formula & space group & functional & remark & TO phonon frequency at Γ [cm-1] \\
\hline
lithium metagermanate & Cmc2$_1$ & DFT (r2SCAN) & the highest polar mode's & 830 \\
schafarzikite (FeSb$_2$O$_4$) & - & HSEsol & the highest polar mode's & 723 \\